crystal, symmetry, case, method, substitution energy E_sub [eV]
Hf₂CN, "I4₁/amd, tetragonal", "P incorporated on the N sublattice (PN), 1 of 8 replaced", DFT-PBEsol, 3.2
BaRh₂GaAs, "I4mm, tetragonal", "Al incorporated on the Ga sublattice (AlGa), 1 of 5 replaced", hybrid DFT (HSE06), -0.1